crystal  space group  case  theory  remark  surface formation energy [J/m²]
Bi2O2(SO4)  P21/c  (102) surface  DFT-r2SCAN  -  0.43
CrCoGa2  Fm-3m  (111) surface  DFT-r2SCAN  -  1.40
Pd16B3  C2/c  (111) surface  DFT-r2SCAN  -  1.62
BePt₇(SO₄)₈(1 1 0) surface  #2  -  DFT-r2SCAN  may be polar  0.50
Ti₇PtAl₂₄(1 1 1) surface  #123  -  DFT-r2SCAN  -  1.45
CaNi4B  P6/mmm  (11-20) surface, no spin  DFT-PBEsol  -  2.07
RbYS4  P4/nbm  (111) surface  r2SCAN+rVV10  -  0.59
SnS2  Fd-3m  (111) surface  DFT-r2SCAN  -  0.38
HfTe₃(1 0 2) surface  #11  -  optB86b-vdW  perhaps lowered by a distortion  0.35
Ta18HgGe11  C2  (110) surface  DFT-r2SCAN  -  1.63
AgAu₅Al(1 1 2) surface  #123  -  DFT-r2SCAN  -  0.92
Ti4CO5  C2/m  (401) surface  DFT-r2SCAN  -  1.10
Ba₈Sr₈Ti₁₅SnO₄₈(1 1 2) surface  #107  -  DFT-r2SCAN  -  1.42
Sc₄HfN₅(1 0 5) surface  #71  -  DFT-PBEsol  -  1.46
Ni₈GaAs₂(1 1 0) surface  #71  NM calculation  r2SCAN+rVV10  -  1.96
Si2BAs  I-42d  (213) surface  r2SCAN+rVV10  may be polar  1.72
Ni5Ge3  C2/c  (010) surface, no spin  DFT-r2SCAN  -  1.62
LaNiSi₂(0 0 1) surface  #63  NM calculation  DFT-r2SCAN  -  1.35
Cd5TeSe4  I-4  (121) surface  r2SCAN+rVV10  -  0.58
Pd₃S₄(3 1 1) surface  #227  -  RPBE  -  0.47
SiTeS(1 0 0) surface  #14  -  DFT-r2SCAN  -  0.03
SrMg₄Sn₂(3 0 1) surface  #136  -  DFT-r2SCAN  -  0.70
LaAl₂Ge₂(0001) surface  #164  -  DFT-r2SCAN  -  0.83
La₂CCl(0001) surface  #166  -  DFT-r2SCAN  -  0.57
La₂MoO₆(1 0 1) surface  #121  -  DFT-r2SCAN  -  0.65
HfMnAs(0 1 3) surface  #62  -  r2SCAN+rVV10  -  1.92
AgIn₃Sb₂Te₂(0 1 0) surface  #35  -  r2SCAN+rVV10  -  0.44
Hf₇SnO₁₆(1 0 1) surface  #1  -  DFT-r2SCAN  -  1.26
ZrSn2O6  Pbcn  (311) surface  DFT-r2SCAN  -  1.39
Nd3Ni6Ga2  Im-3m  (100) surface, no spin  DFT-r2SCAN  -  1.38
LaRh₅Si₂(1 0 3) surface  #71  -  DFT-r2SCAN  -  1.66
V8NH2  C2/m  (20-1) surface  DFT-r2SCAN  -  2.72